Computed values

1. Nb₂WSi₆ (space group C222), neutral niobium vacancy (V(Nb)), 36-atom cell, μi = μi(pure element): PET-MAD-S 1.6 (machine-learned potential) formation energy 3.75 eV